DFT results

Within r²SCAN+SOC, hafnium lead carbide (Hf$_2$PbC) (P6$_3$/mmc, hexagonal) is found to have a density of states within about 0.4 eV of the Fermi energy of 0.362 states/eV per atom.
Within PBEsol, titanium-site molybdenum (Mo$_{\mathrm{Ti}}$) (site 2 of 4) in Ti$_8$Ta$_2$C$_5$ (P$\bar{1}$, triclinic) (1 in every 16 substituted) is found to have a density of states within about 0.4 eV of the Fermi energy of 0.653 states/eV per atom.
YSc2Hf3N6 (C2/m) was studied in optB88-vdW, where its density of states within about 0.4 eV of the Fermi energy equals 0.215 states/eV per atom.
Within HSE06, molybdenum-site tantalum (Ta$_{\mathrm{Mo}}$) in MgScMoO$_4$ (Imma, orthorhombic) (12.5% Ta-doped) (remark: doubtful: the cells may differ in a second way, such as a distortion that only some of them made, so their differences needn't come from the stated change) is found to have a density of states within about 0.4 eV of the Fermi energy of 0.111 states/eV per atom.